Simulation summary

Task: estimate the HSE03 result for GeZrO4 (#115) (lattice fixed to that of HfZrO4).
Answer: calculated bandgap energy 1.12 eV